Computed values

According to HSE, a (010) slab of Ni6GaAl5 [#65] (t_film = 12.2 Å) (remark: doubtful: it includes the strain energy of another functional's geometry) has a surface energy γ of 1.75 J/m^2.